Simulation summary

1. rhombohedral CuAcF₆ (R-3m, #166): TASK (remark: not the ground state) calculated band gap 1.48 eV
2. tetragonal Mn₃Ti₂Sc (P4/mmm, #123): PBEsol net magnetic moment 0.54 μB per atom
3. Pd4AuAgSn4 (Pm): MACE-MPA-0 (machine-learned potential) formation energy -0.38 eV per atom
4. SrAuSe2 (C2/m): r2SCAN (remark: doubtful: the cells may differ in a second way, such as a distortion that only some of them made, so their differences needn't come from the stated change) formation energy -0.94 eV per atom
5. monoclinic Pt₂SnHfS₈ (C2/m, #12): PET-OMat-S (machine-learned potential) bulk modulus 42 GPa
6. La2Mn2O5 (Pbam): SevenNet-0 (machine-learned potential) volume 14.9 Å³ per atom
7. monoclinic Cu₅NiPt₄ (C2/m, #12): PBEsol+DMFT largest lasting moment of a d shell in the paramagnet 0.448 μB, largest instantaneous moment of a d shell 1.045 μB, mass enhancement of the quasiparticles 1.361
8. Ca3NiN3 (Cmcm): MS1 net magnetic moment 0.14 μB per atom
9. monoclinic AlGa₆N₂As₅ (Cm, #8): HSE06 calculated band gap 0.89 eV
10. tetragonal Al₄Co₅ (I4/mmm, #139), -4.5% equibiaxial strain in (001): PBEsol+DMFT calculated band gap 0.00 eV
11. monoclinic Te₃Se₄ (C2/m, #12), at 6 gigapascals: r2SCAN+D3(BJ) density of states within about 0.2 eV of the Fermi level 0.349 states/eV per atom
12. orthorhombic In₂Au₅Co (Pmm2, #25): r2SCAN lattice constant a 4.660 Å, lattice constant b 6.011 Å, lattice constant c 5.056 Å, density 14.93 g/cm³, mean distance to the nearest neighbour 2.855 Å
13. tetragonal Fe₂USi₂ (I4/mmm, #139), +0.75% equibiaxial strain in (001): SevenNet-l3i5 (machine-learned potential) volume 14.6 Å³ per atom
14. monoclinic C₂P₂O₆S₂ (C2/c, #15), at 6 gigapascals: HSE06+D3 lattice constant a 7.719 Å, lattice constant b 6.973 Å, lattice constant c 11.21 Å, density 2.717 g/cm³, mean distance to the nearest neighbour 1.453 Å
15. orthorhombic ordered In₀.₇₅Ga₀.₂₅As₀.₅Sb₀.₅ (Amm2, #38), -2% equibiaxial strain in (010): PBEsol volume 29.1 Å³ per atom
16. tetragonal Al₁₁Ti₅ (P4mm, #99), +3.6% [110] uniaxial strain: HSEsol calculated band gap 0.00 eV
17. C6H9InF3NO (P21/c): HSE06+D3(BJ) formation energy -0.66 eV per atom
18. monoclinic AlFeLa₂O₆ (C2/m, #12), ε_biax = +3% in the (001) plane, all other strains zero: PBEsol (remark: doubtful: two programs disagree under PBEsol) calculated band gap 0.50 eV
19. Ba6MgZn2In3 (Immm): HSE06 calculated band gap 0.00 eV
20. tetragonal In₅RuSc (P4/mmm, #123): HSE06 (remark: without LO-TO splitting) highest zone-center phonon frequency 216 cm⁻¹
21. orthorhombic ordered Mg₀.₂₅Hg₀.₇₅Se₀.₇₅Te₀.₂₅ (Amm2, #38): PBEsol formation energy -0.41 eV per atom
22. orthorhombic WN (tungsten mononitride) (Pnma, #62): PBEsol elastic Debye temperature 582.9 K
23. CsCu2P (I41/amd), at 2 GPa: HSE06 lattice constant a 7.626 Å, lattice constant c 8.087 Å, density 4.109 g/cm³, mean distance to the nearest neighbour 2.514 Å, shortest distance from Cu to its first shell of neighbours 2.158 Å, longest distance from Cu to its first shell of neighbours 2.158 Å
24. rhombohedral Zn₂BaSi (R3m, #160): r2SCAN lattice constant a 4.247 Å, lattice constant c 18.32 Å, density 5.156 g/cm³, mean distance to the nearest neighbour 2.750 Å, shortest distance from Zn to another atom 2.517 Å
25. hexagonal GaB₂As₃ (P6₃mc, #186), -1% equibiaxial strain in (0001): r2SCAN lattice constant a 3.529 Å, lattice constant c 18.05 Å, density 5.393 g/cm³, mean distance to the nearest neighbour 2.134 Å, shortest distance from As to its first shell of neighbours 2.076 Å, longest distance from As to its first shell of neighbours 2.426 Å
26. monoclinic Ag₂SrTe₂ (C2/c, #15): r2SCAN mean electron effective mass 0.23 electron masses
27. trigonal BiIn₄Au₅ (P3m1, #156): HSE06 calculated band gap 0.00 eV
28. Nb3VSe8 (P-6m2): PBEsol density of states within about 0.4 eV of the Fermi level 0.666 states/eV per atom, spin polarisation near the Fermi level -5.64 %, largest spin moment on one atom 1.173 μB
29. L12 Pd₃Fe, at 7.5 gigapascals: WC (remark: doubtful) mean Fermi velocity 3.037 10⁵ m/s
30. triclinic Hg₂AuAg₃O₈ (P-1, #2), -2% [100] uniaxial strain: HSE06 calculated smallest direct gap 1.976 eV, energy relative to the unstrained cell 1.877 meV/atom, uniaxial stress, positive in tension -2.142 GPa
31. ullmannite-type BiIrSe, +0.8% [111] uniaxial strain: MS1 mean electron effective mass 0.34 electron masses
32. trigonal W₃TaSe₇Te (P3m1, #156): rMGGAC density of states within about 0.4 eV of the Fermi level 0.221 states/eV per atom